Simulation summary

CoRu2Al3 (space group P-3m1) was studied in PW91 (remark: doubtful: it includes the strain energy of another functional's geometry), where its E<sub>mix</sub> (ref. RuAl and CoAl, both Pm-3m) equals -4.815 meV/atom.